Simulation summary

PET-OMat-S (machine-learned potential) gives Ga₄Sb₃P in No. 215 a maximum zone-centre phonon frequency ω_max of the modelled cell of 289.2 1/cm. MACE-MPA-0 (machine-learned potential) gives CdZnBa₂O₂Se₂ in No. 6 a maximum zone-centre phonon frequency ω_max of the modelled cell of 514.6 1/cm. PET-MAD-S 1.6+D3(BJ) (machine-learned potential) gives rock-salt lithium hydride a maximum zone-centre phonon frequency ω_max of the modelled cell of 1031 1/cm. GFN1-xTB (tight binding) gives 3C-silicon carbide a maximum zone-centre phonon frequency ω_max of the modelled cell of 712.9 1/cm and a ΔE_mix vs. Fd3̄m C and Fd3̄m Si of 27.55 meV atom⁻¹. DFT-r2SCAN gives CuAgNa₂I₄ in No. 111 a maximum zone-centre phonon frequency ω_max of the modelled cell of 172.3 1/cm. SevenNet-0 (machine-learned potential) gives Be₃PBi in No. 25 (remark: doubtful: it relaxed to a cell whose proportions differ from the given one's by over 8%) a maximum zone-centre phonon frequency ω_max of the modelled cell of 579.2 1/cm. MACE-MPA-0 (machine-learned potential) gives Cu₄NaS₂O₂ in No. 156 a maximum zone-centre phonon frequency ω_max of the modelled cell of 616.9 1/cm. MACE-MPA-0 (machine-learned potential) predicts that Ti₂EuBaO₆ in No. 121 has a maximum zone-centre phonon frequency ω_max of the modelled cell of 730.8 1/cm. PET-MAD-S 1.6 (machine-learned potential) gives LaIr3B2 in P6/mmm a maximum zone-centre phonon frequency ω_max of the modelled cell of 729.3 1/cm. DFT (LDA) predicts that zinc-blende AlP in F-43m has a maximum zone-centre phonon frequency ω_max of the modelled cell of 441.5 1/cm. PET-MAD-S 1.6 (machine-learned potential) gives Sn₂SeS in No. 123 a maximum zone-centre phonon frequency ω_max of the modelled cell of 96.12 1/cm. PBE+D3(BJ) gives Ga₄As₃P in No. 215 a maximum zone-centre phonon frequency ω_max of the modelled cell of 346.4 1/cm and a formation energy referenced to the F4̄3m phases of GaAs and GaP of 5.434 meV atom⁻¹.